Calculated properties

We ran r²SCAN on IrCu3 (R-3m) and found that its volume is 12.4 Å³/atom.